{"compound": "CeP2", "space_group": "P2_1/c", "method": "MACE-MPA-0 (machine-learned potential)", "formation energy [eV per atom]": -1.03}